A Zn atom (neighbours O at 1.88, 1.92, 2.03 and 2.16 Å; nearest metal In at 3.09 Å; 3.86 Å from the defect) at an O vacancy (charge +2; the missing O was bonded to 3 In and 1 Zn; nearest metals In at 2.4 Å, In at 2.6 Å, Zn at 2.8 Å, In at 3.2 Å and Zn at 3.3 Å) in low-density non-crystalline InGaZnO4 (mass density 5.24 g/cm³) was studied in HSE06 ΔSCF on r2SCAN geometries (remark: not checked against measurements; a learned potential made the glass; includes a lasting rearrangement of the glass; without the cell's charged background, about 0.2 eV higher per unit of positive charge), where its ΔBE(Zn 2p) relative to the Zn mean in the defect-free film equals -0.80 eV.